DFT results

monoclinic Cu2HgGeTe2SSe in Cm, uniaxially strained by -1.2% along [001]; LDA; volume 23.9 Å³ per atom
tetragonal GeSi5 in I-4m2, uniaxially strained by -3% along [110]; PET-OMat-S (machine-learned potential); volume 20.6 Å³ per atom
orthorhombic LuMoN3 in Ama2; SCAN+rVV10; volume 13.9 Å³ per atom
orthorhombic Mg5ZnO6 in Amm2; BLYP+D3(BJ); volume 11.2 Å³ per atom